Simulation summary

r2SCAN gives polar orthorhombic HfO<sub>2</sub> with Sn substituting for 6.25% of the cations (coherent with the (111) plane of the polar phase at 0% biaxial strain, in its own most stable orientation, one SQS supercell (Hf<sub>30</sub>Sn<sub>2</sub>O<sub>64</sub>)) (remark: not checked against measurements) an energy referenced to the polar Pca21 film of 0.0 meV per formula unit.
ωB97X-D3(BJ) predicts that the homogeneous gas-phase protolytic reaction between Sn(CH<sub>3</sub>O)<sub>2</sub>(CH<sub>3</sub>)<sub>2</sub> and CH<sub>3</sub>OH producing Sn(CH<sub>3</sub>O)<sub>3</sub>(CH<sub>3</sub>) and CH<sub>4</sub> has a length of the new tin–oxygen bond in the first reaction product of 1.95 angstrom, a MBO of the newly formed Sn–O bond in product 1 of 0.88, a charge on Sn in the first product from Hirshfeld population analysis of 0.74 e, a newly formed H–C bond distance in product 2 of 1.10 angstrom and a Mayer bond order between the newly bonded H and C atoms in the second product of 1.00.
r2SCAN gives an O atom (bonded to 2 Ga and 1 Zn; 3.19 Å from the defect) at an O vacancy holding one H (charge +1; as H on metal; the missing O was bonded to 2 Ga and 1 Zn; nearest metals Ga at 1.9 Å, Zn at 2.0 Å, Ga at 2.5 Å, Ga at 2.5 Å and Zn at 3.5 Å) in amorphous Ga-Zn oxide (Ga:Zn = 2:1) (remark: such values missed their lab check; a learned potential made the glass; includes a lasting rearrangement of the glass) a ¹⁷O QCC (C_Q) of 4.27 MHz and a quadrupole asymmetry parameter η of 0.43.
HSE06 gives Pt<sub>Hf</sub> in ordered Hf<sub>0.5</sub>Zr<sub>0.5</sub>O<sub>2</sub> in Pc (polar orthorhombic phase, Hf and Zr in alternate (001) planes, charge -1, spin 1/2, about C1 symmetry, nucleus: O with 1 Pt at 2.07 Å, 1 Hf at 2.17 Å and 2 Zr at 2.18 to 2.27 Å, 2.07 Å from the atom with the most spin) an isotropic part of the ¹⁷O hyperfine tensor of -11.6 MHz, an A<sub>dip</sub>(¹⁷O) (A∥ = A<sub>iso</sub> + 2A_dip) of -3.13 MHz, a ¹⁷O quadrupole coupling constant of -4.08 MHz, a η of 0.19, a Voronoi atomic spin population ρ of 0.013 electrons and a site-projected net spin of s character (PAW sphere) of 0.001 electrons.
rev-vdW-DF2 on r2SCAN+rVV10 geometries gives the reaction Si-O + HCl → Si-Cl + H-O of one molecule with one Si-O bond in glassy Al<sub>2</sub>SiO<sub>5</sub> (lowest value found among bonds of this type) (remark: the same calculation in r2SCAN+rVV10 missed its lab check on reaction energies; a learned potential made the glass; the search is unsure in glasses with a metal) a reaction energy relative to the gas-phase molecule and the pristine glass (negative = exothermic) of 0.20 eV.
rev-vdW-DF2 gives an ordered monolayer of the phosphonic acid C12H27O3P (R-PO(OH)2 → RPO3* + H2, R = dodecyl) on pristine Pt(111) (1-molecule cell, 3.75 molecules/nm²) (remark: this kind of calculation missed its lab check; such changes were mostly too negative) a work function shift relative to the uncoated surface of -1.43 eV.
r2SCAN predicts that a Ga atom (with a share of the trapped electrons; neighbours O at 1.84, 1.91 and 1.97 Å; nearest metal Ga at 2.48 Å; 2.69 Å from the defect) at interstitial H (charge -1; as a hydroxyl; nearest metals Ga at 2.4 Å, Ga at 2.5 Å, Ga at 2.5 Å, Ga at 2.7 Å and Ga at 2.9 Å) in amorphous Ga-Zn oxide (Ga:Zn = 5:1) (remark: such values missed their lab check; a learned potential made the glass; metals trap two of the electrons; includes a lasting rearrangement of the glass) has a ⁷¹Ga NMR quadrupolar coupling parameter C_Q of -21.8 MHz and a quadrupole asymmetry parameter η of 0.31.
r2SCAN+rVV10 predicts that Se-substituted polar orthorhombic Hf<sub>0.5</sub>Zr<sub>0.5</sub>O<sub>2</sub> (Pca2_1) with Se on 1.56% of the anion sites (stress-free boundary conditions, one quasirandom Hf<sub>16</sub>Zr<sub>16</sub>O<sub>63</sub>Se simulation cell, whole-cell polarization switching that swaps polar and spacer layers) (remark: not checked against measurements; another path to the same state is lower) has an energy barrier for polarization reversal of 83.4 meV per formula unit.
RPBE on r2SCAN geometries predicts that Ta in solid solution in trigonal Al<sub>3</sub>Ni<sub>2</sub> in P-3m1 (Δμ<sub>i</sub> ≤ 0 and vacancy E<sub>f</sub> ≥ 0 as the only bounds on the rich limits, no limits from other compounds) (remark: the same calculation in r2SCAN missed its lab check; may not be converged with the cell's size; this route is in doubt) has an equilibrium activation energy Q for diffusion via Ni vacancies in the Ni-rich limit, measured from its lowest-energy site of 5.96 eV and an Al-rich equilibrium activation enthalpy of diffusion via V_Ni, with its most stable site as the zero of energy of 2.00 eV.
r2SCAN gives F<sub>i</sub> in tetragonal Nb<sub>4</sub>N<sub>3</sub> in I4/mmm (kick-out configuration with F on the N site, in equilibrium with 1 bar F<sub>2</sub>, provided no compound precipitates) (remark: not checked against measurements; the lowest interstitial has a host atom off its site, which may take a high barrier to reach; beyond the dilute limit, so only a formal value) a common logarithm of the equilibrium F-to-host atom ratio in solid solution at 100 °C of 11.5, a common logarithm of the equilibrium F-to-host atom ratio in solid solution at 400 °C of 4.7 and a common logarithm of the equilibrium F-to-host atom ratio in solid solution at 800 °C of 1.6.
r2SCAN-D4/SMD//B3LYP-D4 predicts that the aqueous cleavage of the Si-O bond of Si(C(CH3)3)(OH)2-OSiH3 (a cluster model of a low-k film or a silane's monolayer) by acid hydrolysis with H3O⁺ (associative pathway, 3 additional explicit waters, etchant concentration 1 mol/L) (remark: this method missed its lab check; probably too high, as the hydronium must stay beside the bond) has a maximum Gibbs energy rise from the reactants or any minimum to a later transition state at 25 °C of 102.9 kJ mol⁻¹ and a log10(k<sub>Eyring</sub>/s⁻¹) per bond at 25 °C with 1 mol/L etchant of -5.2.
HSE06 on r2SCAN geometries gives BP (F-43m) with Se on 3.12% of the P sites (1.3×10²¹ cm⁻³) (periodic array of neutral dopants, at the undoped r2SCAN lattice, no spin-orbit coupling) (remark: this method missed its lab check) a Fermi level position with respect to the valence band edge (E<sub>F</sub> − E<sub>v</sub>) of 2.214 eV, an optical effective mass of electrons m*<sub>opt</sub> of 0.428 m₀ and an unscreened plasma energy ħω_p of 2.08 eV.